{"compound": "uncovered (111) face of iridium", "system": "surface Ir atom (bonded to 9 Ir, and to Si of the adsorbate; 0.1 Å above the adsorbate-free surface's top heavy atom; one of 2 alike) beside intact adsorbed SiF2, surface coverage 0.98 nm⁻²", "method": "r²SCAN ΔSCF on r²SCAN+rVV10 geometries", "remark": "its lab check passed, but had no case like this", "iridium 4f7/2 electron binding energy below the Fermi level after calibration against a single experimental peak [eV]": 60.39, "XPS chemical shift of Ir 4f7/2 from the substrate component [eV]": -0.41, "initial-state Ir 4f7/2 chemical shift referenced to the substrate signal [eV]": -0.55, "final-state contribution to the Ir 4f7/2 core-level shift relative to the substrate peak [eV]": 0.14}